Calculated properties

r²SCAN run on amorphous In-Ga-Zn-O (In:Ga:Zn = 1:2:1), Zn atom (neighbours O at 1.90, 1.93 and 1.94 Å; H at 1.62 Å; nearest metal Zn at 3.05 Å; 1.62 Å from the defect) at an O vacancy holding two H (charge 0; as two H on metals; the missing O was bonded to 2 In, 1 Ga and 1 Zn; nearest metals Zn at 2.1 Å, In at 2.2 Å, Ga at 2.3 Å, In at 2.4 Å and In at 3.3 Å) (remark: not checked against measurements; a learned potential made the glass; with the core hole its sign may differ) finished: ΔEB(Zn 1s, initial state) with respect to the pristine-film Zn average = 0.12 eV, initial-state Zn 1s core-level binding energy shift relative to the same atom in the defect-free structure = 0.27 eV
r²SCAN run on amorphous In-Zn-O with In:Zn = 1:2, Zn atom (bonded to 4 O; 3.79 Å from the defect) at interstitial H (charge -1; as a hydroxyl; nearest metals In at 2.4 Å, Zn at 2.5 Å, Zn at 2.5 Å, In at 2.6 Å and Zn at 3.4 Å) (remark: not checked against measurements; a learned potential made the glass; it may ionize in a larger cell; metals trap two of the electrons, and in HSE06 such forms are almost never as stable as charge +1; without the cell's charged background, about 0.2 eV higher per unit of positive charge; with the core hole its sign may differ) finished: ΔEB(Zn 1s, initial state) with respect to the pristine-film Zn average = -0.22 eV, initial-state Zn 1s core-level binding energy shift relative to the same atom in the defect-free structure = -0.22 eV
r²SCAN run on amorphous In-Ga-Zn-O (In:Ga:Zn = 1:1:2), Zn atom (bonded to 4 O; to 5 O without the defect; 3.35 Å from the defect) at an O vacancy with one H 2.1 Å away (charge -1; as H on metal; the missing O was bonded to 2 Ga and 1 Zn; the metals nearest to the vacant site are Ga at 1.4 Å, Ga at 1.4 Å, Zn at 2.1 Å, In at 3.1 Å and Zn at 3.1 Å) (remark: not checked against measurements; a learned potential made the glass; metals trap two of the electrons, and in HSE06 such forms are almost never as stable as charge +1; without the cell's charged background, about 0.2 eV higher per unit of positive charge; with the core hole its sign may differ) finished: ΔEB(Zn 1s, initial state) with respect to the pristine-film Zn average = 0.00 eV, initial-state Zn 1s core-level binding energy shift relative to the same atom in the defect-free structure = 0.01 eV
r²SCAN run on amorphous In-Ga-Zn-O (In:Ga:Zn = 2:1:3), Zn atom (bonded to 4 O; 3.54 Å from the defect) at an O vacancy (charge +2; the missing O was bonded to 2 Ga and 2 Zn; nearest metals Ga at 2.1 Å, Zn at 2.2 Å, Zn at 2.4 Å, Ga at 2.4 Å and Zn at 3.2 Å) (remark: not checked against measurements; a learned potential made the glass; without the cell's charged background, about 0.2 eV higher per unit of positive charge; with the core hole its sign may differ) finished: ΔEB(Zn 1s, initial state) with respect to the pristine-film Zn average = -0.37 eV, initial-state Zn 1s core-level binding energy shift relative to the same atom in the defect-free structure = 0.00 eV
r²SCAN run on amorphous Ga-Zn-O with Ga:Zn = 1:5, Zn atom (bonded to 4 O; 2.37 Å from the defect) at interstitial H (charge -1; as H on metal; nearest metals Zn at 1.7 Å, Zn at 2.0 Å, Zn at 2.4 Å, Zn at 2.5 Å and Zn at 2.9 Å) (remark: not checked against measurements; a learned potential made the glass; usually not the lowest form at this charge; without the cell's charged background, about 0.2 eV higher per unit of positive charge; with the core hole its sign may differ) finished: ΔEB(Zn 1s, initial state) with respect to the pristine-film Zn average = 0.02 eV, initial-state Zn 1s core-level binding energy shift relative to the same atom in the defect-free structure = -0.02 eV
r²SCAN run on amorphous Ga-Zn-O with Ga:Zn = 2:1, Zn atom (bonded to 4 O; 3.92 Å from the defect) at interstitial H (charge -1; as a hydroxyl; nearest metals Ga at 2.4 Å, Ga at 2.4 Å, Ga at 2.7 Å, Zn at 2.8 Å and Ga at 3.1 Å) (remark: not checked against measurements; a learned potential made the glass; metals trap two of the electrons; includes a lasting rearrangement of the glass; without the cell's charged background, about 0.2 eV higher per unit of positive charge; with the core hole its sign may differ) finished: ΔEB(Zn 1s, initial state) with respect to the pristine-film Zn average = 0.05 eV, initial-state Zn 1s core-level binding energy shift relative to the same atom in the defect-free structure = -0.02 eV
r²SCAN run on amorphous Ga-Zn-O with Ga:Zn = 1:2, Zn atom (bonded to 4 O; 3.31 Å from the defect) at an O vacancy (charge +2; the missing O was bonded to 1 Ga and 2 Zn; nearest metals Zn at 2.3 Å, Zn at 2.6 Å, Ga at 2.9 Å, Zn at 3.1 Å and Zn at 3.1 Å) (remark: not checked against measurements; a learned potential made the glass; without the cell's charged background, about 0.2 eV higher per unit of positive charge; with the core hole its sign may differ) finished: ΔEB(Zn 1s, initial state) with respect to the pristine-film Zn average = 0.09 eV, initial-state Zn 1s core-level binding energy shift relative to the same atom in the defect-free structure = 0.03 eV
r²SCAN run on amorphous In-Ga-Zn oxide (In:Ga:Zn = 5:1:6), Zn atom (bonded to 3 O; to 4 O without the defect; 1.67 Å from the defect) at an O vacancy with one H 2.7 Å away (charge -1; as H on metal; the missing O was bonded to 1 In, 1 Ga and 1 Zn; the metals nearest to the vacant site are Ga at 1.6 Å, Zn at 1.7 Å, In at 2.3 Å, Zn at 3.2 Å and Zn at 3.7 Å) (remark: not checked against measurements; a learned potential made the glass; it may ionize in a larger cell; metals trap two of the electrons, and in HSE06 such forms are almost never as stable as charge +1; without the cell's charged background, about 0.2 eV higher per unit of positive charge; with the core hole its sign may differ) finished: ΔEB(Zn 1s, initial state) with respect to the pristine-film Zn average = 0.38 eV, initial-state Zn 1s core-level binding energy shift relative to the same atom in the defect-free structure = 0.69 eV
r²SCAN run on amorphous In-Ga-Zn-O (In:Ga:Zn = 1:3:2), Zn atom (bonded to 4 O; to 5 O without the defect; 2.53 Å from the defect) at an O vacancy (charge +2; the missing O was bonded to 1 In, 1 Ga and 2 Zn; nearest metals Ga at 2.0 Å, Zn at 2.1 Å, Zn at 2.5 Å, In at 2.7 Å and Ga at 3.5 Å) (remark: not checked against measurements; a learned potential made the glass; includes a lasting rearrangement of the glass; without the cell's charged background, about 0.2 eV higher per unit of positive charge; with the core hole its sign may differ) finished: ΔEB(Zn 1s, initial state) with respect to the pristine-film Zn average = 0.59 eV, initial-state Zn 1s core-level binding energy shift relative to the same atom in the defect-free structure = 0.79 eV